## [Ge(C₃H₂O₄)₂(OH)₂]²⁻ in aqueous solution, octahedral, singlet, ligand bound by 4 carboxyl O; ligand, in any protonation state: malonate
B3LYP-D4/C-PCM with 12 explicit outer waters results
average Ge–O bond distance for coordinated carboxy groups: 1.933 Å
average germanium–hydroxide bond distance: 1.845 Å
number of hydrogen bonds donated to outer-sphere water molecules: 1
number of H-bonds accepted by the solute from the outer waters: 9